Calculated properties

[GFN1-xTB (tight binding)] brookite TiO2, (010) plane strained biaxially by +1.6%, remaining dimensions unchanged: hole mass (harmonic mean over directions) = 3.610 m_e, energy relative to the unstrained cell = 4.663 meV/atom, mean in-plane stress, positive in tension = 4.672 GPa; vs measured: unstrained TiO2 (anatase, I41/amd): hole mass = 0.8 m_e (298 K)
[PBE] GaScAl2O6 (space group R3): hole mass (harmonic mean over directions) = 1.706 m_e
[PBE] tetragonal Sr2MgWO6 (space group I4/m) (remark: doubtful): hole mass (harmonic mean over directions) = 1.896 m_e
[LDA] corundum (Al2O3) (remark: doubtful): hole mass (harmonic mean over directions) = 1.209 m_e
[PBEsol+D3(BJ)] CsCl-type CsI (space group Pm-3m), at 2 GPa (remark: doubtful): hole mass (harmonic mean over directions) = 0.649 m_e
[PBEsol] Sr2ZrHfO6 (space group P4/mmm) (remark: doubtful): hole mass (harmonic mean over directions) = 1.223 m_e
[BLYP] tetragonal YTaO4 (space group P-4m2): hole mass (harmonic mean over directions) = 1.343 m_e
[PBE+U] tetragonal SrAl2HfO6 (space group I-42m): hole mass (harmonic mean over directions) = 0.994 m_e